DFT results

indium(III) selenide (In2Se3) (R-3m, rhombohedral), P = 2 GPa by PBEsol (remark: doubtful) -> mean density of states in a window of roughly ±0.2 eV centred on E_F 0.836 states/eV per atom
Sc2Cu2Sn (P4/mbm, tetragonal) by LDA (remark: doubtful) -> mean density of states in a window of roughly ±0.2 eV centred on E_F 0.471 states/eV per atom
Pb2CdSSe2 (I4mm, tetragonal), -0.8% (001) biaxial strain by rMS-RPBEl -> mean density of states in a window of roughly ±0.2 eV centred on E_F 0.043 states/eV per atom
RbZnBi (P4/nmm), on the lattice of KZnBi by PBEsol -> mean density of states in a window of roughly ±0.2 eV centred on E_F 0.115 states/eV per atom
Mg2Pt4B (Cmmm, orthorhombic), P = 12 GPa by HSE06 -> mean density of states in a window of roughly ±0.2 eV centred on E_F 0.217 states/eV per atom
SrCaCu2As2 (P-3m1) by rMS-RPBEl -> mean density of states in a window of roughly ±0.2 eV centred on E_F 0.094 states/eV per atom
Sc4Sb2AsP (P-3m1, trigonal) by HISS -> mean density of states in a window of roughly ±0.2 eV centred on E_F 0.124 states/eV per atom
Nb3W3Mo2 (Cmm2, orthorhombic) by N12 -> mean density of states in a window of roughly ±0.2 eV centred on E_F 0.599 states/eV per atom
La2Y2Ge2O (I4/mmm, tetragonal) by LDA+U -> mean density of states in a window of roughly ±0.2 eV centred on E_F 0.998 states/eV per atom
Hf3Mn2Ag (P4/mmm, tetragonal) by PBEsol+SOC -> mean density of states in a window of roughly ±0.2 eV centred on E_F 0.801 states/eV per atom
Mn4Co3Pd (P4/mmm, tetragonal) by HSE06 -> mean density of states in a window of roughly ±0.2 eV centred on E_F 0.547 states/eV per atom, spin polarization near E_F -61.80 %, highest spin magnetic moment among all atomic sites 3.880 Bohr magnetons
BaZrN2 (R-3m, rhombohedral) by r²SCAN+rVV10 -> mean density of states in a window of roughly ±0.2 eV centred on E_F 0.085 states/eV per atom